Within HSE06@PBE, 8H-ZnS [P6₃mc, no. 186] is found to have a computed largest gap near EF of 3.426 eV and a computed occupied-unoccupied gap of 3.426 eV. Experiment gives ZnS (P63mc) a band gap of 3.83 eV (8H).